ZnInGaO4 (space group R3m), La on Zn's site, ordered model, charge +1, no free-carrier scattering, averaged over directions; PBEsol (partly with r2SCAN force constants) + T-matrix and Boltzmann transport (remark: the same calculation in r2SCAN missed its lab check on dopants that give free carriers; the defect's scattering is probably a little low; the real, disordered material conducts heat much less well); lattice thermal conductivity at 300 K for a defect concentration of 1 × 10¹⁷ cm⁻³ 23.2 W/mK; phonon heat conductivity for 1 × 10¹⁸ defects per cubic centimetre at 300 K 22.8 W/mK; lattice thermal conductivity κl (300 K, 1e19 defects/cm³) 20.4 W/mK; phonon thermal conductivity at 300 K and a defect density of 1 × 10²⁰ cm⁻³ 14.0 W/mK; κph (T = 300 K, n_def = 1 × 10²¹ cm⁻³) 6.70 W/mK